Simulation summary

We ran DFT-PBEsol on Cd2Mg3S3Se2 [Imm2, No. 44] and found that its mean electron mass is 0.18 electron masses.